Compound & Symmetry & Theory & Electronic contribution to the dielectric constant & Frequency of the lowest Γ-point optical mode [cm-1] & Highest zone-centre phonon wavenumber with the longitudinal-optical (LO) correction [cm-1] \\
\hline
AlCuAs2 & P-421m, tetragonal & r²SCANh & 11.98 & 71 & 361 \\